DFT results

According to PBEsol+DMFT, the (10-11) surface of Fe3Ga2 in R-3m (13.5 Å film) has a largest lasting moment of a d shell in the paramagnet of 2.433 μB and a largest instantaneous moment of a d shell of 2.689 μB.